First-principles data

Compound & Symmetry & Case & lab value & Theory & Remark & Result \\
\hline
Y3Sc2InN6 & P3m1 & - & - & PET-OMat-S (machine-learned potential) & - & ΔEf -1.47 eV atom⁻¹ \\
alpha-ThSi2-type calcium disilicide & - & - & CaSi2 (R-3m): formation enthalpy = -151 kJ/mol & DFT (PBEsol) & - & ΔEf -0.42 eV atom⁻¹ \\
B1 rubidium chloride & - & - & density = 2.76 g/cm³ (cubic, 298 K), a = 6.553 Å (rock-salt) & DFT (PBEsol) & - & volumetric mass density 2.866 g/cm³; mean distance to the closest neighbouring atom 3.272 angstrom; cell parameter a 6.544 angstrom; average Rb-site bond length (6 nearest neighbors) 3.272 angstrom \\
orthorhombic VNb2TaS8 & Cmmm & - & - & DFT (PBE) & - & mean density of states in a window of roughly ±0.4 eV centred on EF 0.567 states/eV per atom; degree of spin polarisation around EF 15.36 % \\
hexagonal NbPBr & P-6m2 & - & - & DFT (PBEsol) & doubtful: it includes the strain energy of another functional's geometry & ΔEf -0.53 eV atom⁻¹ \\
orthorhombic ZrNbTi2O8 & C222 & (010)-plane biaxial strain: +0.8% & - & DFT (PBE) & - & longest Zr bond length in the first coordination shell 2.125 angstrom; ε⊥ (normal to the (010) plane) -1.136 % \\
orthorhombic niobium pentoxide & Cmmm & uniaxial strain ε = +1% along [001] & unstrained Nb2O5 (phase not stated): electron mass = 3 m_e (density-of-states) & DFT (r2SCAN) & doubtful & electron band mass 0.42 mₑ \\
orthorhombic ZrPtCo5Ge6 & Cmm2 & - & - & DFT (PBE) & - & mean atomic volume 14.1 Å³/atom \\
Ti2CoCu & P4/mmm & - & - & PET-OMat-S (machine-learned potential) & without LO-TO splitting & highest optical phonon frequency at Γ 293 cm^-1 \\
Hf2TiS3Se3 & P3m1 & - & - & PBE+D3(BJ) & - & ΔEf -1.42 eV atom⁻¹ \\
trigonal SiGe & P3m1 & - & - & Tersoff (force field) & - & wavenumber of the lowest-lying optical phonon at the Brillouin zone centre (negative if imaginary) 100.5 cm^-1 \\
tetragonal Ge2NbZrO6 & P4/mmm & - & - & SevenNet-0 (machine-learned potential) & - & ΔEf -1.91 eV atom⁻¹ \\
monoclinic CaFeSi2O6 & C2/c & - & - & PBE+U & - & maximum site-projected spin moment 3.760 μ_B \\
scandium(III) telluride & - & free-standing 2D crystal, uniaxially strained by -1% along a shortest lattice vector & - & PET-MAD-S 1.6 (machine-learned potential) & - & energy difference ΔE with respect to the unstrained lattice 0.658 meV per atom; uniaxial stress as force per unit width (positive for tension) -0.728 N/m \\
zinc-blende GeC & F-43m & - & - & DFT (r2SCAN) & - & mean atomic volume 11.9 Å³/atom \\
cubic NbMnCoAl & F-43m & - & - & PW91 & - & wavenumber of the lowest-lying optical phonon at the Brillouin zone centre (negative if imaginary) 213.1 cm^-1 \\
tetragonal MnPtCo2 & P4mm & - & - & revPBE & - & mean density of states in a window of roughly ±0.2 eV centred on EF 1.136 states/eV per atom; degree of spin polarisation around EF -15.59 %; maximum site-projected spin moment 3.186 μ_B \\
fluorite-type platinum dialuminide & Fm-3m & (001)-plane biaxial strain: -1% & - & MACE-MPA-0 (machine-learned potential) & without LO-TO splitting & highest optical phonon frequency at Γ 292 cm^-1 \\
rhombohedral Pb3Ge3WO12 & R3 & - & - & DFT (PBEsol) & doubtful & electron band mass 2.43 mₑ \\
monoclinic TaW3Mo3 & Cm & (001)-plane biaxial strain: +1% & - & DFT (PBE) & - & cell parameter a 18.53 angstrom; b lattice parameter 4.545 angstrom; lattice parameter c 2.742 angstrom; volumetric mass density 14.75 g/cm³; mean distance to the closest neighbouring atom 2.740 angstrom; minimum first-shell distance around Mo 2.736 angstrom \\
Ruddlesden-Popper Sr2TiO4 & I4/mmm & - & - & PW91 & - & hole effective mass (harmonic mean over directions) 1.508 mₑ \\
orthorhombic TiHf2NbO8 & Cmm2 & - & - & SevenNet-l3i5 (machine-learned potential) & - & VRH shear modulus G 82.30 GPa; E_Hill 217.6 GPa; Hill-averaged Poisson ratio 0.322; longitudinal sound velocity vl (polycrystalline) 6.632 km s⁻¹; polycrystalline transverse sound velocity 3.400 km s⁻¹; θD^el 493.0 K \\
trigonal ScGa3Al2N6 & P3m1 & - & - & DFT (PBE) & - & ΔEf -0.97 eV atom⁻¹ \\
wurtzite copper(I) bromide & - & - & CuBr (F-43m): longitudinal speed of sound = 3.33 km/s (single crystal, low temperature, resonant Brillouin scattering), Debye temperature = 207 K (300 K) & PBE+D3(BJ) & - & second-order elastic constant C33 79.83 GPa; second-order elastic constant C44 8.40 GPa; Hill-averaged Poisson ratio 0.408; longitudinal sound velocity vl (polycrystalline) 3.478 km s⁻¹; polycrystalline transverse sound velocity 1.370 km s⁻¹; θD^el 163.9 K \\